Calculated properties

Formula, Case, Method, Remark, Stable charge state q for any E_F in the a-In₃GaZn₂O₈ gap [e]
"near-interfacial V_O in an amorphous HfO₂/In₃GaZn₂O₈ bilayer, both layers amorphous", 2.0 Å from interface 1 on the amorphous HfO₂ side, TASK, one site in one model; shallow levels aren't counted; a lower structure may be missing, 2
near-interface Ti_In in an a-Al₂O₃/a-In₃GaZn₂O₈ stack, 2.3 Å from interface 1 on the amorphous In₃GaZn₂O₈ side, HSE06, one site in one model; shallow levels aren't counted, 1